Calculated properties

Calculations on K₂NpTiO₆ (Fm-3m) with r2SCAN meta-GGA yield a volume of 13.2 A^3/atom.
With r2SCAN+rVV10, we obtain for C₄H₁₄Cl₂NO₈Sm (P2₁) an elastic constant C44 of 10.2 GPa, an elastic constant C55 of 14.2 GPa, an elastic constant C66 of 6.4 GPa, an elastic constant C15 of 2.2 GPa, an elastic constant C25 of 0.0 GPa and an elastic constant C35 of -0.7 GPa.
Calculations on KHS₃ (P2₁) with r2SCAN shifted to the HSE06 gap yield an optical absorption edge at 1 μm⁻¹ (direct transitions only) of 2.98 eV, a computed absorption onset energy minus bandgap of 0.14 eV, an optical absorption edge at 10 μm⁻¹ (direct transitions only) of 3.31 eV, a coefficient of direct absorption for 589 nm light of 0.00 per μm and an ideal PCE at 0.5 μm absorber thickness (direct transitions only) of 4.4 %.
Calculations on Sc₆SbSe₅ (C2/m) with r2SCAN meta-GGA yield a volume of 21.2 A^3/atom.
With r2SCAN meta-GGA, we obtain for Y8GaAs3Se4 (R-3m) a volume of 24.6 A^3/atom.
With r2SCAN meta-GGA, we obtain for Zr₆NbAu₅ (Cmmm) a σ_abs/V for a small spherical nanoparticle in water at λ = 400–700 nm of 20 μm²/μm³ and a σ_abs/V for a small spherical nanoparticle in water at λ = 700–1350 nm of 5.0 μm²/μm³.
Calculations on GeSbP (Pm) with r2SCAN+rVV10 yield an elastic constant C46 of -1.0 GPa.
With r2SCAN meta-GGA, we obtain for CaBiO₂Br (P2₁/m) an electron effective mass along [010] of 0.57 m0, an effective electron mass at 4° to the [10−1] direction of 0.86 m0 and an effective electron mass at 5° to the [101] direction of 8.1 m0.
Calculations on Sr₂Cu₂Si (C2/c) with r2SCAN meta-GGA yield an elastic constant C46 of 7.0 GPa.
Calculations on SmYS₂I₂ (Pmm2) with r2SCAN+rVV10 yield a DOS effective mass m*_DOS (holes) of 1.8 m0, an effective DOS N_v (T = 300 K) of 6.1e+19 cm^-3 and an energy separation ΔE to the next valence band of 0.04 eV.
With r2SCAN meta-GGA, we obtain for Mg₃In₂Bi (P4/mmm) an In 5s orbital occupancy per atom of 1.5, an occupied In 5s band center relative to the Fermi level of -5.38 eV, an In 5p orbital occupancy per atom of 2.8, an occupied In 5p band center relative to the Fermi level of -2.93 eV, a Bi 6s orbital occupancy per atom of 1.9 and an occupied Bi 6s band center relative to the Fermi level of -11.19 eV.
Calculations on YPd3In2 (Pnma) with r2SCAN meta-GGA yield a formation energy of -0.79 eV atom⁻¹.